First-principles data

Ga₅NiIr₆, (001)-cut slab, about 13 Å thick ({110} on the underlying cubic axes), with In for the outermost Ga
functional: HSE
net magnetization: 0.13 Bohr magnetons per atom

PtRh₃ in I4/mmm, (100) slab, 5.7 Å film
functional: r²SCAN+D3(BJ)-ATM
surface energy σ: 2.72 J m⁻²

calcite-type MnCO₃, neutral Mn vacancy, 40-atom cell
functional: r²SCAN
net spin magnetization integrated over the cell: 3 μ_B
largest single-site spin moment (m_max): 4.574 μ_B

HfLa₂MgO₆ in R-3, (11-20) slab, 11.4 Å film
functional: HISS
calculated minimum direct energy gap: 5.874 eV

InAg₃Mg₂ in P-3m1, (11-20) slab, 4.7 Å film
functional: r²SCAN+D3(BJ)-ATM
surface energy σ: 0.95 J m⁻²

ZnHf₄N₂S in P-6m2
functional: GGA-PBEsol
DOS within ~0.4 eV of E_F: 0.302 states/eV per atom

Pd₉WMg₂ in P4/mmm
functional: HSE
DOS within ~0.4 eV of E_F: 0.373 states/eV per atom

Ta₃YN₆ in P2₁/m, As incorporated on the N sublattice (site 6 of 6), 1 in 24
functional: PET-OMat-S (machine-learned potential)
substitution energy: 4.31 eV